First-principles data

r2SCAN+rVV10 predicts that CoZn2Sn in P42/mnm has a total magnetic moment per atom of 0.00 μB/atom.

r2SCAN gives MoIn2O6 in P212121, #19 a total magnetic moment per atom of 0.00 μB/atom.

r2SCAN gives Al2MgSiO6 in P21/c, #14 a total magnetic moment per atom of 0.00 μB/atom.

r2SCAN+rVV10 gives MgSnP2 in I-42d a total magnetic moment per atom of 0.00 μB/atom.

r2SCAN gives WZn2O5 in P-1, #2 a total magnetic moment per atom of 0.00 μB/atom.

r2SCAN+rVV10 predicts that Y3HfO12H11 in P1, #1 has a total magnetic moment per atom of 0.00 μB/atom.

r2SCAN gives Pd4Ni in P-3m1, #164 a total magnetic moment per atom of 0.46 μB/atom.

r2SCAN gives Fe2W Laves phase a total magnetic moment per atom of 1.73 μB/atom.

r2SCAN gives CuFeO5As in C2/c, #15 a total magnetic moment per atom of 0.00 μB/atom.

r2SCAN gives beryllium selenate in I-4, #82 a total magnetic moment per atom of 0.00 μB/atom.

r2SCAN+rVV10 predicts that MoSe4 in P4/mmm has a total magnetic moment per atom of 0.00 μB/atom.

r2SCAN+rVV10 gives B3N3I2 in Cm, #8 a total magnetic moment per atom of 0.00 μB/atom.

r2SCAN predicts that zinc(II) oxide in I-43m, #217 has a total magnetic moment per atom of 0.00 μB/atom. Measurements on ZnO (P63mc) find a saturation moment per atom of 0.0045 μB (298 K, defect-induced magnetism, 480 nm thick film, maximum versus thickness; bulk is diamagnetic, SQUID magnetometry).

r2SCAN predicts that FeRhAl2 in P4/nmm (remark: the magnetic order is undecided) has a total magnetic moment per atom of 0.59 μB/atom.

r2SCAN+U gives VO in P2/c a total magnetic moment per atom of 0.00 μB/atom.

r2SCAN+rVV10 gives CoBTe3 in P-3m1 a total magnetic moment per atom of 0.00 μB/atom.